Computed values

hexagonal NiAgSn2Al2 (P-6m2) by r2SCAN -> near-Fermi-level density of states (DOS, window half-width ≈ 0.2 eV) 0.333 states/eV per atom
tetragonal NaScHf2O6 (I-42m) by SevenNet-l3i5 (machine-learned potential) -> average volume per atom 12.5 A^3/atom
TaNbP2 (Imm2) by PET-MAD-S 1.6 (machine-learned potential) -> bulk elastic modulus 170 GPa
Cd3ZnSSe3 (R3m) by Stillinger-Weber (force field) -> Hill-averaged shear modulus GH 33.35 GPa, polycrystalline Young's modulus (Hill) 84.28 GPa, C11 104.6 GPa, C12 36.01 GPa, C13 34.90 GPa, C33 114.0 GPa
YMn3Nb3Ge6 (P6mm), -1.6% biaxial strain in the (0001) plane by PBEsol -> net magnetic moment μ 0.45 Bohr magnetons per atom
rhombohedral Ga5P2As2Sb (R3m) by PET-OMAD-S (machine-learned potential) (remark: without LO-TO splitting) -> highest phonon wavenumber at q = 0 (without LO–TO splitting) 355 cm⁻¹
monoclinic Ag4PdNiSn2 (Pm), under biaxial strain of +1% in the (001) plane by PBEsol -> longest Sn bond length in the first coordination shell 2.995 Å, strain perpendicular to the (001) plane -1.356 %
rhombohedral Ga7P4As3 (R3) by GFN1-xTB (tight binding) -> average volume per atom 23.1 A^3/atom
orthorhombic Fe3CoPt3Ni5 (Pmmm) by PET-OMat-S (machine-learned potential) -> bulk elastic modulus 172 GPa
monoclinic In2Al8P5Sb5 (Cm), +3% [010] uniaxial strain by mBJ -> effective mass of electrons 0.50 m₀
monoclinic WMoS2Se2 (Cm), under biaxial strain of +0.75% in the (100) plane by r2SCAN+rVV10 -> harmonic mean of the directional hole effective masses 0.741 m₀
monoclinic CoPd3Si4 (Pm) by optB88-vdW -> near-Fermi-level density of states (DOS, window half-width ≈ 0.2 eV) 0.284 states/eV per atom
rhombohedral MoAg (R-3m) by MACE-MPA-0 (machine-learned potential) -> Hill-averaged shear modulus GH 25.15 GPa, polycrystalline Young's modulus (Hill) 71.45 GPa, C11 218.0 GPa, C12 175.6 GPa, C13 82.83 GPa, C33 237.0 GPa
tetragonal LaMn2Ge2C (P4/mmm) by TPSS (remark: doubtful: it includes the strain energy of another functional's geometry) -> E_f -0.44 eV atom⁻¹
Cu2ZnTiS4 (I-42m) by PBEsol -> effective mass of electrons 1.07 m₀
InGaSe2, sheet, +1% biaxial strain in its plane by PBEsol -> average nearest-neighbour interatomic distance 2.563 Å, height difference Δz between the highest and lowest atoms 5.057 Å, distance from indium to the closest atom in its first coordination shell 2.603 Å, longest In bond length in the first coordination shell 2.616 Å